Calculated properties

| formula | space group | method | computed band gap [eV] |
|---|---|---|---|
| BaCuInH₆ | F-43m | PBE | 0.00 |